{"formula": "Si(100)-(2×1), with one Cl on each dimer atom", "case": "etch step (*Ge)2(*SiCl)SiCl + Cl(g) → (*Ge)(*SiCl)SiCl2 + *Ge• (Cl• breaking the Si-Ge back bond, from the Si side; Ge in place of two of the site's Si neighbours), 1.18 nm² cell", "xc": "r2SCAN+rVV10", "remark": "this method missed its lab check on barriers; semilocal DFT tends to lower or remove radicals' barriers; the saddle covers only part of the step; the saddle may be that of another motion", "activation energy from the adsorbed state [eV]": 0.03, "overall activation barrier (maximum energy increase from any state to a subsequent one) [eV]": 0.03}